Calculated properties

With PBEsol, we obtain for a neutral vacant Rh site in RhF3 (Fd-3m, cubic) (supercell size: 32 atoms) a net spin magnetic moment per cell of 3 μB and a maximum local spin moment of 0.591 μB.
With r²SCAN+D3(BJ), we obtain for a W substitutional on Ca in triclinic CaGe2O5 (1 out of 4) (remark: doubtful: the moment doesn't fit the electron count, so bands are partly filled on this k-mesh) a net spin magnetic moment per cell of 3.058 μB and a maximum local spin moment of 1.611 μB.
Calculations on a Mg substitutional on Li in LiO (C2/m, monoclinic) (dopant: Mg, 12.5%) with WC yield a net spin magnetic moment per cell of 1 μB and a maximum local spin moment of 0.347 μB.
With rSCAN, we obtain for a Sb substitutional on W in CaWO4 (C2/c, monoclinic) (1 out of 4) a net spin magnetic moment per cell of 1 μB and a maximum local spin moment of 0.207 μB.
With r2SCAN, we obtain for Au substituting for Ge in beta-Ge3N4 (P63/m) (1 in 18) a net spin magnetic moment per cell of 1 μB and a maximum local spin moment of 0.299 μB.
With HSE06, we obtain for As substituting for Cd in stannite Cu2CdSnS4 (I-42m) (1 in 4) (remark: doubtful) a net spin magnetic moment per cell of 0.250 μB and a maximum local spin moment of 0.045 μB.
Calculations on a neutral vacant S site (site 2 of 2) in La2S3 (C2/m, monoclinic) (supercell size: 30 atoms) with r2SCAN (remark: doubtful: the moment doesn't fit the electron count, so bands are partly filled on this k-mesh) yield a net spin magnetic moment per cell of 1.556 μB and a maximum local spin moment of 0.107 μB.
With PBEsol, we obtain for Hf substituting for Sr in BaSr2O (Fd-3m) (1 in 16) (remark: doubtful) a net spin magnetic moment per cell of 0.402 μB and a maximum local spin moment of 0.069 μB.
With PBEsol, we obtain for a Ge substitutional on Ta in β-Li3TaO4 (1 out of 4) a net spin magnetic moment per cell of 1 μB and a maximum local spin moment of 0.265 μB.
Calculations on a Co substitutional on Cu in Pd2CuIn (P4/mmm, tetragonal) (1 out of 8) with HSE06 yield a net spin magnetic moment per cell of 2.264 μB and a maximum local spin moment of 2.556 μB.
With AM05, we obtain for a neutral H interstitial in CsH4AlO2F4 (C2/c) (24-atom cell) a net spin magnetic moment per cell of 1 μB.
Calculations on S substituting for P (site 3 of 4) in InAl6P4As3 (R3m) (1 in 12) with PBEsol (remark: doubtful: it relaxed to a cell whose proportions differ from the given one's by over 8%) yield a net spin magnetic moment per cell of 0.369 μB and a maximum local spin moment of 0.013 μB.
With r²SCAN+D3(BJ), we obtain for a Ge substitutional on Ga (site 4 of 6) in Ga3P2As (P3m1, trigonal) (1 out of 18) (remark: doubtful) a net spin magnetic moment per cell of 0.250 μB and a maximum local spin moment of 0.038 μB.
With LDA, we obtain for a neutral vacant Ag site in Ag2PbMnCl6 (R-3, rhombohedral) (supercell size: 30 atoms) a net spin magnetic moment per cell of 14 μB and a maximum local spin moment of 4.663 μB.
With HSE06, we obtain for a F substitutional on O (site 1 of 3) in Ruddlesden–Popper K2SrTa2O7 (1 out of 14) (remark: doubtful) a net spin magnetic moment per cell of 0.000 μB and a maximum local spin moment of 0.000 μB.
With LDA (VWN), we obtain for Zn substituting for Pb in alpha-PbO2 (Pbcn) (1 in 8) (remark: doubtful: a missing or small moment may come from starting with too little spin, or none) a net spin magnetic moment per cell of 0.000 μB and a maximum local spin moment of 0.000 μB.
With r²SCAN+rVV10, we obtain for a neutral vacant Al site (site 1 of 3) in In4GaAl3P8 (Pm, monoclinic) (supercell size: 32 atoms) (remark: doubtful: the moment doesn't fit the electron count, so bands are partly filled on this k-mesh) a net spin magnetic moment per cell of 1.556 μB and a maximum local spin moment of 0.324 μB.
With r²SCAN+D3(BJ), we obtain for a Bi substitutional on Te in GaAlTeS (P3m1, trigonal) (1 out of 9) (remark: doubtful: the moment doesn't fit the electron count, so bands are partly filled on this k-mesh) a net spin magnetic moment per cell of 0.556 μB and a maximum local spin moment of 0.101 μB.
With LMBJ, we obtain for neutral interstitial N in Hf3N2O3 (Cmc21, orthorhombic) (supercell size: 32 atoms) a net spin magnetic moment per cell of 1 μB and a maximum local spin moment of 0.312 μB.
Calculations on a Cd substitutional on Ge in Ge2N2O (Cm, monoclinic) (1 out of 12) with r2SCAN yield a net spin magnetic moment per cell of 2 μB and a maximum local spin moment of 0.657 μB.
With r2SCAN, we obtain for a Hg substitutional on Ag in K2AuAgO4 (Pm, monoclinic) (1 out of 4) a net spin magnetic moment per cell of 1 μB and a maximum local spin moment of 0.236 μB.
With PBEsol, we obtain for a Cr substitutional on Ti in rhombohedral BaTiO3 (R3m, rhombohedral) (1 out of 9) a net spin magnetic moment per cell of 2 μB and a maximum local spin moment of 1.605 μB.
Calculations on a P substitutional on O (site 4 of 4) in BaH2O7Cl2 (C2/c, monoclinic) (1 out of 14) with LDA yield a net spin magnetic moment per cell of 1 μB and a maximum local spin moment of 0.761 μB.
Calculations on a Li substitutional on Pd (site 2 of 2) in TiAl3-type VPd3 (1 out of 24) with PBEsol (remark: doubtful) yield a net spin magnetic moment per cell of 2.675 μB.
With r2SCAN, we obtain for a N substitutional on O (site 4 of 8) in CdZnGeO4 (Cm, monoclinic) (dopant: N, 4.17%) a net spin magnetic moment per cell of 1 μB and a maximum local spin moment of 0.571 μB.
With PBEsol, we obtain for a Se substitutional on N in Ba3NF3 (P21/m, monoclinic) (1 out of 4) (remark: doubtful: the moment doesn't fit the electron count, so bands are partly filled on this k-mesh) a net spin magnetic moment per cell of 0.704 μB and a maximum local spin moment of 0.014 μB.
With r2SCAN, we obtain for a neutral vacant Mg site in MgCd2ZnTe4 (Pmm2, orthorhombic) (supercell size: 32 atoms) (remark: doubtful: the moment doesn't fit the electron count, so bands are partly filled on this k-mesh) a net spin magnetic moment per cell of 0.889 μB and a maximum local spin moment of 0.122 μB.
Calculations on a Mn substitutional on Al in GaAlNP (Pmn21, orthorhombic) (dopant: Mn, 25%) with mBEEF yield a net spin magnetic moment per cell of 4 μB and a maximum local spin moment of 3.744 μB.
With r²SCAN-L, we obtain for an Ir substitutional on Ni (site 1 of 2) in Ni4ZnO8 (R-3m, rhombohedral) (1 out of 8) (remark: not the ground state; doubtful) a net spin magnetic moment per cell of 2.97 μB and a maximum local spin moment of 1.549 μB.
Calculations on a Fe substitutional on Zn in ZnO2 (Pa-3, cubic) (dopant: Fe, 6.25%) with r2SCAN yield a net spin magnetic moment per cell of 4 μB and a maximum local spin moment of 3.582 μB.
With N12, we obtain for neutral antisite Ba on the K sublattice in K2BaCuN6O12 (Fmmm, orthorhombic) (supercell size: 44 atoms) a net spin magnetic moment per cell of 1.001 μB and a maximum local spin moment of 0.263 μB.
Calculations on a neutral vacant O site (4-fold site) in Sc6ReO12 (R-3, rhombohedral) (supercell size: 38 atoms) with r2SCAN yield a net spin magnetic moment per cell of 4 μB and a maximum local spin moment of 1.067 μB.